According to DFT (PBE), As1 Ga2 N1 (space group R3m) has a near-Fermi-level density of states (DOS, window half-width ≈ 0.2 eV) of 0.137 states/eV per atom.

At the DFT-LDA level, the (10-10) face of nickeline (NiAs) (space group P6₃/mmc) (12.6 Å thick film) shows a near-Fermi-level density of states (DOS, window half-width ≈ 0.2 eV) of 0.642 states/eV per atom.

At the DFT (PBE) level, the (010) surface of Pt2GeSi (space group Pmc21) (12.2 Å film) shows a near-Fermi-level density of states (DOS, window half-width ≈ 0.2 eV) of 0.449 states/eV per atom.

At the DFT (PBE) level, a (111) slab of Au3 Cu1 (around 9 angstroms thick, outermost gold swapped out for mercury) (remark: doubtful) shows a near-Fermi-level density of states (DOS, window half-width ≈ 0.2 eV) of 0.256 states/eV per atom.

According to revPBE, the (100) face of MnP-type NiSi (space group Pnma) (10.4 Å thick film) has a near-Fermi-level density of states (DOS, window half-width ≈ 0.2 eV) of 0.394 states/eV per atom.

According to r2SCAN meta-GGA, the (110) face of C2 Ta1 V1 (space group P4/mmm) (6.5 Å thick film) has a near-Fermi-level density of states (DOS, window half-width ≈ 0.2 eV) of 0.624 states/eV per atom.

At the DFT (PBE) level, Ag4 Bi2 Ca1 (space group R-3m) shows a near-Fermi-level density of states (DOS, window half-width ≈ 0.2 eV) of 0.179 states/eV per atom, a stiffness matrix element C11 of 93.30 GPa, a stiffness matrix element C12 of 43.67 GPa, a stiffness matrix element C13 of 30.47 GPa, a stiffness matrix element C33 of 60.25 GPa and a stiffness matrix element C44 of 4.13 GPa.

At the r2SCAN meta-GGA level, the (110) face of Hf4 N5 Ti1 (space group I4/mmm) (8.9 Å thick film) shows a near-Fermi-level density of states (DOS, window half-width ≈ 0.2 eV) of 0.436 states/eV per atom.